With B2GP-PLYP-D3(BJ)//ωB97X-D3(BJ), we obtain for the gas-phase dissociative electron attachment e⁻ + AlCl2(hfac) → AlCl2 + hfac⁻ (hfac: hexafluoroacetylacetonato) (remark: not checked against measurements) a thermochemical threshold at 0 K of 1.90 eV.
Calculations on the gas-phase ion-pair formation e⁻ + SiCl3(OtBu) → SiCl2(OtBu)⁺ + Cl⁻ + e⁻ with PBE0-D3(BJ)//ωB97X-D3(BJ) (remark: not checked against measurements) yield a thermochemical threshold at 0 K of 8.18 eV.
With r2SCAN-D4//ωB97X-D3(BJ), we obtain for the gas-phase dissociative ionization e⁻ + WO2Br → WO2⁺ + Br + 2 e⁻ (remark: not checked against measurements) a thermochemical threshold at 0 K of 13.05 eV.
With r2SCAN-D4//ωB97X-D3(BJ), we obtain for gas-phase CF3⁺ formation via e⁻ + Si(CF3)Cl3 → SiCl3 + CF3⁺ + 2e⁻ (remark: not checked against measurements) a thermochemical threshold at 0 K of 12.41 eV.
With ωB97M-V//ωB97X-D3(BJ), we obtain for the gas-phase dissociative electron attachment e⁻ + AlMe2(tBu) → AlMe(tBu) + CH3⁻ (remark: not checked against measurements) a thermochemical threshold at 0 K of 3.56 eV.
Calculations on the gas-phase dissociative ionization e⁻ + GeF4(PMe3) → GeF3(PMe3) + F⁺ + 2 e⁻ with r2SCAN-D4//ωB97X-D3(BJ) (remark: not checked against measurements) yield a thermochemical threshold at 0 K of 22.65 eV.
With B2GP-PLYP-D3(BJ)//ωB97X-D3(BJ), we obtain for the gas-phase dissociative ionization e⁻ + 1-C4H8 → allyl + CH3⁺ + 2 e⁻ (parent molecule: 1-butene, allyl: allyl radical) (remark: this method's mean absolute error is over its lab check's limit) a thermochemical threshold at 0 K of 12.86 eV.
Calculations on the gas-phase dissociative ionization e⁻ + GeH2(NMe2)2 → GeH(NMe2)2 + H⁺ + 2 e⁻ with r2SCAN-D4//ωB97X-D3(BJ) (remark: not checked against measurements) yield a thermochemical threshold at 0 K of 16.80 eV.
Calculations on gas-phase negative ion formation via e⁻ + AlF2 → AlF + F⁻ with r2SCAN-D4//ωB97X-D3(BJ) (remark: not checked against measurements) yield a thermochemical threshold at 0 K of 1.51 eV.
Calculations on the gas-phase dissociative electron attachment e⁻ + CuCl(NCMe) → CuCl⁻ + MeCN (NCMe: acetonitrile) with ωB97M-V//ωB97X-D3(BJ) (remark: not checked against measurements) yield a thermochemical threshold at 0 K of 0.41 eV.
Calculations on the gas-phase ion-pair formation e⁻ + MeCpH → C6H7⁺ (SMILES [CH2]C1=CC=CC1) + H⁻ + e⁻ (parent molecule: 1-methylcyclopentadiene) with ωB97M-V//ωB97X-D3(BJ) (remark: not checked against measurements) yield a thermochemical threshold at 0 K of 9.61 eV.
Calculations on the gas-phase ion-pair formation e⁻ + nPrCOOH → CH2C(O)OH⁻ + C2H5⁺ + e⁻ (parent molecule: butyric acid) with B2GP-PLYP-D3(BJ)//ωB97X-D3(BJ) (remark: not checked against measurements) yield a thermochemical threshold at 0 K of 9.90 eV.
With B2GP-PLYP-D3(BJ)//ωB97X-D3(BJ), we obtain for the gas-phase dissociative electron attachment e⁻ + GaCl2(OMe) → GaCl2⁻ + OCH3 (remark: not checked against measurements) a thermochemical threshold at 0 K of 0.67 eV.
Calculations on the gas-phase dissociative ionization e⁻ + C2HCl3 → CHClCCl⁺ + Cl + 2 e⁻ (parent molecule: trichloroethylene) with ωB97M-V//ωB97X-D3(BJ) yield a thermochemical threshold at 0 K of 12.39 eV.
With ωB97M-V//ωB97X-D3(BJ), we obtain for the ionizing collision of an electron with a free RhI(CO)3 molecule producing Rh(CO)3 + I⁺ + 2e (remark: not checked against measurements; includes a large, rough spin-orbit shift) a thermochemical threshold at 0 K of 13.00 eV.
With B2GP-PLYP-D3(BJ)//ωB97X-D3(BJ), we obtain for the gas-phase dissociative ionization e⁻ + SiEtF → SiF + C2H5⁺ + 2 e⁻ (remark: not checked against measurements) a thermochemical threshold at 0 K of 11.03 eV.
With ωB97M-V//ωB97X-D3(BJ), we obtain for the gas-phase dissociative ionization e⁻ + InClI2 → InClI + I⁺ + 2 e⁻ (remark: not checked against measurements) a thermochemical threshold at 0 K of 12.85 eV.
Calculations on SF5⁻ formation by electron attachment to gas-phase SF5Cl with loss of a neutral chlorine atom with r2SCAN-D4//ωB97X-D3(BJ) (remark: not checked against measurements) yield a thermochemical threshold at 0 K of -1.54 eV.
Calculations on the gas-phase dissociative ionization e⁻ + TeH(iPr) → Te(iPr)⁺ + H + 2 e⁻ with ωB97M-V//ωB97X-D3(BJ) (remark: not checked against measurements) yield a thermochemical threshold at 0 K of 10.79 eV.
Calculations on dissociative ionization of gas-phase SiFClBr by electron impact to give SiClBr⁺ + F + 2e⁻ with B2GP-PLYP-D3(BJ)//ωB97X-D3(BJ) (remark: not checked against measurements) yield a thermochemical threshold at 0 K of 13.96 eV.
With PBE0-D3(BJ)//ωB97X-D3(BJ), we obtain for the gas-phase dissociative electron attachment e⁻ + BMeF2 → BMeF⁻ + F (remark: not checked against measurements) a thermochemical threshold at 0 K of 7.01 eV.
With r2SCAN-D4//ωB97X-D3(BJ), we obtain for the gas-phase dissociative ionization e⁻ + CrOF3 → CrF3⁺ + O + 2 e⁻ (remark: not checked against measurements) a thermochemical threshold at 0 K of 15.48 eV.
Calculations on the gas-phase dissociative ionization e⁻ + MoCp(allyl) → Mo(allyl) + Cp⁺ + 2 e⁻ with PBE0-D3(BJ)//ωB97X-D3(BJ) (remark: not checked against measurements; a ground state's spin is unsure) yield a thermochemical threshold at 0 K of 12.34 eV.
Calculations on the gas-phase dissociative electron attachment e⁻ + SiH3SiH → Si(SiH3)⁻ + H with B2GP-PLYP-D3(BJ)//ωB97X-D3(BJ) (remark: not checked against measurements) yield a thermochemical threshold at 0 K of 1.43 eV.
With PBE0-D3(BJ)//ωB97X-D3(BJ), we obtain for dissociative ionization of gas-phase PHF by electron impact to give PH⁺ + F + 2e⁻ (remark: not checked against measurements) a thermochemical threshold at 0 K of 14.86 eV.
Calculations on the gas-phase ion-pair formation e⁻ + GaH2(NMe2) → GaH(NMe2)⁺ + H⁻ + e⁻ with CCSD(T)//ωB97X-D3(BJ) (remark: not checked against measurements) yield a thermochemical threshold at 0 K of 9.36 eV.
Calculations on the gas-phase dissociative electron attachment e⁻ + ZnMe(NC4H8) → Zn(NC4H8)⁻ + CH3 (ligand: pyrrolidino) with r2SCAN-D4//ωB97X-D3(BJ) (remark: not checked against measurements) yield a thermochemical threshold at 0 K of 1.64 eV.
With PBE0-D3(BJ)//ωB97X-D3(BJ), we obtain for the gas-phase dissociative ionization e⁻ + AlMe2(OAc) → AlMe(OAc) + CH3⁺ + 2 e⁻ (remark: not checked against measurements) a thermochemical threshold at 0 K of 13.54 eV.
Calculations on the gas-phase dissociative electron attachment e⁻ + MeC≡CMe → CH3CCCH2 + H⁻ (parent molecule: 2-butyne) with ωB97M-V//ωB97X-D3(BJ) (remark: not checked against measurements) yield a thermochemical threshold at 0 K of 3.05 eV.
Calculations on the gas-phase dissociative electron attachment e⁻ + As2H4 → AsH2AsH⁻ + H (parent molecule: diarsane) with PBE0-D3(BJ)//ωB97X-D3(BJ) (remark: not checked against measurements) yield a thermochemical threshold at 0 K of 1.48 eV.
Calculations on the gas-phase dissociative ionization e⁻ + BBr3(py) → BBr2(py)⁺ + Br + 2 e⁻ (py: pyridine) with r2SCAN-D4//ωB97X-D3(BJ) (remark: not checked against measurements) yield a thermochemical threshold at 0 K of 9.05 eV.
Calculations on the ionizing collision of an electron with a free IrOBr molecule producing IrO + Br⁺ + 2e with r2SCAN-D4//ωB97X-D3(BJ) (remark: not checked against measurements; a ground state's spin is unsure) yield a thermochemical threshold at 0 K of 15.58 eV.